Calculated properties

Formula; Space group; System; Functional; Remark; Result
low quartz (silicon dioxide); -; Li–Al defect pair (Li(i)–Al(Si)); hybrid DFT (HSE06); -; "E(+/0) - E_VBM 0.28 eV; E_CBM - E(+/0) 7.51 eV"
beta-silicon nitride; P6_3/m, #176; Mg–Ge defect pair (Mg(Si)–Ge(Si)); DFT (r2SCAN); "Ge_Si–Mg_Si(-2) is lower with its parts further apart; Ge_Si–Mg_Si(-4) has rearranged away from the named sites; some electrons of Ge_Si–Mg_Si(-4) may be the host's own; Ge_Si–Mg_Si(-4) may not be converged"; E(2-/4-) - E_VBM 4.64 eV